{"formula": "interstitial H near the interface of GeO2 on Ge(001)", "case": "5.0 Å into the amorphous GeO2 from interface 1, bonded to 1 O at charge +1, bonded to 1 O at charge -1", "xc": "r2SCAN meta-GGA", "remark": "one site in one model; shallow levels aren't counted; includes a wider rearrangement of the stack; the H stays a proton, with its electrons on the stack's own atoms; its depth differs with its charge", "thermodynamically stable charge state with the Fermi level at the Ge valence band maximum [e]": 1, "q at EF = E_CBM of Ge [e]": -1}
{"formula": "vacant Ge site near the boundary between HfO2 and a Ge(001) substrate", "case": "1.8 Å inside the Ge from Ge/HfO2 interface 1 (top (001) face of Ge), site with 4 bonds to Ge", "xc": "HSE06 hybrid DFT", "remark": "one site in one model; shallow levels aren't counted; the defect moves or rebonds away from this site; includes a wider rearrangement of the stack", "thermodynamically stable charge state with the Fermi level at the Ge valence band maximum [e]": 3, "q at EF = E_CBM of Ge [e]": 2}
{"formula": "interstitial H near the interface of Al2O3 on Ge(001)", "case": "0.9 Å into the amorphous Al2O3 from interface 1, the upper (001) face of Ge against Al2O3, bonded to 1 O at charge +1, bonded to 1 O at charge -1", "xc": "TASK", "remark": "one site in one model; shallow levels aren't counted; includes a wider rearrangement of the stack; the H stays a proton, with its electrons on the stack's own atoms", "thermodynamically stable charge state with the Fermi level at the Ge valence band maximum [e]": 1, "q at EF = E_CBM of Ge [e]": -1}